Computed values

ZnHfO3 (R3c); HSE06@PBE; calculated minimum direct band gap: 5.418 eV
lanthanum lutetium aluminum oxide (LaLuAl2O6) (I-42m); HSE06@PBE; calculated band-gap energy: 5.6 eV